Calculated properties

Compound & Symmetry & Method & Result \\
\hline
PdMn2 & Pnma, No. 62 & r2SCAN & density ρ 8.11 g/cc; E_hull (compound itself excluded from the hull) 31 meV atom⁻¹; atomisation energy per atom 3.85 eV atom⁻¹; DOS at the Fermi level 0.54 per eV per atom \\
In5CuS8 & F-43m, No. 216 & r2SCAN+rVV10 & E_f -0.75 eV atom⁻¹ \\